Crystal  Space group  Case  Method  Result
Be<sub>8</sub>BC<sub>3</sub>  Pm-3m, #221  spin-orbit: if heavy  isotropic Eliashberg theory in r2SCAN  superconducting critical temperature T<sub>c</sub> (isotropic Migdal–Eliashberg, r2SCAN, with any spin–orbit coupling correction) 1.5 K
InWN<sub>2</sub>  P-6m2, #187  spin-orbit: if heavy  Eliashberg theory (on r2SCAN's linear response, with PBEsol's spin-orbit correction)  superconducting critical temperature T<sub>c</sub> (isotropic Migdal–Eliashberg, r2SCAN, with any spin–orbit coupling correction) 0.0 K; anisotropic Eliashberg T<sub>c</sub> (r2SCAN, with any spin-orbit correction) 0.0 K; EPC constant λ (r2SCAN, SOC-corrected where applicable) 0.27; ω<sub>log</sub> (r2SCAN, with any SOC correction) 31.4 meV; γ (r2SCAN, with SOC correction if any) 2.09 mJ/(mol K²); electron–phonon coupling constant times mean square phonon energy (r2SCAN, including any spin–orbit correction) 603 meV²
V<sub>2</sub>RuSi  P4<sub>1</sub>22, #91  spin-orbit: if heavy  isotropic Eliashberg theory in r2SCAN  superconducting critical temperature T<sub>c</sub> (isotropic Migdal–Eliashberg, r2SCAN, with any spin–orbit coupling correction) 1.8 K
LiAuIn  P63/mmc  spin-orbit: if heavy  Eliashberg theory (on r2SCAN's linear response, with PBEsol's spin-orbit correction)  superconducting critical temperature T<sub>c</sub> (isotropic Migdal–Eliashberg, r2SCAN, with any spin–orbit coupling correction) 0.4 K; anisotropic Eliashberg T<sub>c</sub> (r2SCAN, with any spin-orbit correction) 0.5 K; total EPC strength 0.48; electron-phonon-coupling-weighted log-average phonon energy 8.1 meV; γ (r2SCAN, with SOC correction if any) 2.97 mJ/(mol K²); defect-free London length λ<sub>L</sub> calculated with r2SCAN, including the spin-orbit correction if any 34 nm